Computed values

1. U6Co in I4/mcm: r²SCAN nearest neighbours (U–U) 2.56 Å, nearest neighbours (Co–Co) 2.59 Å
2. Fr2LiPuI6 in Fm-3m: r2SCAN+rVV10 nearest neighbours (Li–I) 2.94 Å, nearest neighbours (Pu–I) 3.06 Å, nearest neighbours (Fr–I) 4.25 Å
3. BaMgGeS4 in P21/m: r2SCAN+rVV10 nearest neighbours (Ge–S) 2.17 Å, nearest neighbours (Mg–S) 2.45 Å, nearest neighbours (Ba–S) 3.18 Å
4. BaCa2PuCl8 in P2/m: r2SCAN+rVV10 nearest neighbours (Ca–Cl) 2.70 Å, nearest neighbours (Pu–Cl) 2.83 Å, nearest neighbours (Ba–Cl) 3.02 Å
5. Ca2AgGa3Ge4 in P-4m2: r²SCAN nearest neighbours (Ga–Ge) 2.44 Å, nearest neighbours (Ag–Ge) 2.65 Å, nearest neighbours (Ca–Ag) 3.37 Å
6. Ba2IrN in I-42d: r2SCAN+rVV10 nearest neighbours (Ir–N) 1.89 Å, nearest neighbours (Ba–N) 2.89 Å
7. LaZnGa2 in Cmcm: r²SCAN nearest neighbours (Ga–Ga) 2.54 Å, nearest neighbours (Zn–Ga) 2.73 Å, nearest neighbours (La–Ga) 3.11 Å
8. CsCl-type DyAl: r²SCAN nearest neighbours (Dy–Al) 3.10 Å
9. NiPd2Zn9 in P-1: r²SCAN nearest neighbours (Ni–Zn) 2.53 Å, nearest neighbours (Pd–Zn) 2.54 Å, nearest neighbours (Zn–Zn) 2.58 Å
10. Ce3Al2I2 in C2/m: r2SCAN+rVV10 nearest neighbours (Al–Al) 2.55 Å, nearest neighbours (Ce–Al) 3.12 Å, nearest neighbours (Ce–I) 3.21 Å
11. Zr3Zn5 in Cmmm: r²SCAN nearest neighbours (Zr–Zn) 2.74 Å, nearest neighbours (Zn–Zn) 2.84 Å
12. Ca3Y3MnS8 in R-3m: r²SCAN nearest neighbours (Mn–S) 2.66 Å, nearest neighbours (Y–S) 2.75 Å, nearest neighbours (Ca–S) 2.81 Å
13. K3LaEr2Se6 in C2/m: r2SCAN+rVV10 nearest neighbours (Er–Se) 2.86 Å, nearest neighbours (La–Se) 2.99 Å, nearest neighbours (K–Se) 3.21 Å
14. HgS2O7 in P21/c: r²SCAN nearest neighbours (S–O) 1.45 Å, nearest neighbours (Hg–O) 2.29 Å
15. C24H22Cl2N4O6 in P-1: r2SCAN+rVV10 nearest neighbours (H–N) 1.04 Å, nearest neighbours (C–H) 1.08 Å, nearest neighbours (C–O) 1.25 Å, nearest neighbours (C–N) 1.31 Å, nearest neighbours (C–C) 1.38 Å, nearest neighbours (C–Cl) 1.74 Å
16. Ce3Ni2Ga2 in Pbcm: r²SCAN nearest neighbours (Ni–Ga) 2.50 Å, nearest neighbours (Ce–Ni) 2.70 Å, nearest neighbours (Ce–Ga) 3.02 Å
17. AuIn2Ga2 in P4/mbm: r²SCAN nearest neighbours (Ga–Ga) 2.59 Å, nearest neighbours (Au–Ga) 2.60 Å, nearest neighbours (In–Ga) 2.96 Å
18. Na2LiCuTe2 in Ibam: r²SCAN nearest neighbours (Cu–Te) 2.71 Å, nearest neighbours (Li–Te) 2.76 Å, nearest neighbours (Na–Te) 3.16 Å
19. Sc2CO in C2/c: r²SCAN nearest neighbours (Sc–C) 2.25 Å, nearest neighbours (Sc–O) 2.29 Å
20. Ca3Ag3Ga8 in Immm: r²SCAN nearest neighbours (Ga–Ga) 2.57 Å, nearest neighbours (Ag–Ga) 2.67 Å, nearest neighbours (Ca–Ga) 3.08 Å
21. alluaudite-type Na2MnFe2(PO4)3: r2SCAN+U nearest neighbours (P–O) 1.53 Å, nearest neighbours (Fe–O) 1.96 Å, nearest neighbours (Mn–O) 2.19 Å, nearest neighbours (Na–O) 2.33 Å
22. Sr6Rh2Ag in P-31m: r²SCAN nearest neighbours (Sr–Rh) 2.94 Å, nearest neighbours (Sr–Ag) 3.27 Å
23. Sr4SbAsBr2 in P2/m: r2SCAN+rVV10 nearest neighbours (Sr–As) 3.08 Å, nearest neighbours (Sr–Sb) 3.18 Å, nearest neighbours (Sr–Br) 3.33 Å
24. CoPt6Ga in P4/mmm: r²SCAN nearest neighbours (Co–Pt) 2.74 Å, nearest neighbours (Pt–Pt) 2.74 Å, nearest neighbours (Pt–Ga) 2.75 Å